Simulation summary

Q: What does r2SCAN meta-GGA give for Sc2Si4O11 [C2/c, monoclinic]?
A: The B0 is 118 GPa.

Q: What does r2SCAN meta-GGA give for Ba6IrPt [R3, rhombohedral]?
A: The B0 is 11 GPa.